Simulation summary

Calculations on the reaction O-H* + O-La(OH)2* → (O)2La(OH)* + H2O (condensation; following O-H* + LaCp3 → O-La(C5H5)2* + CpH and then O-La(C5H5)2* + H2O → O-La(C5H5)(OH)* + CpH and then O-La(C5H5)(OH)* + H2O → O-La(OH)2* + CpH; the grafted La is bonded to two O and three OH of the surface) on OH-terminated amorphous SiO2 (4.1 OH nm⁻²) (1.45 nm² cell) with RPBE//r2SCAN+rVV10 (remark: not checked against measurements; one patch of a glass that a learned potential made; other bonds change too) yield a ΔE for desorption of the volatile product of 0.60 eV.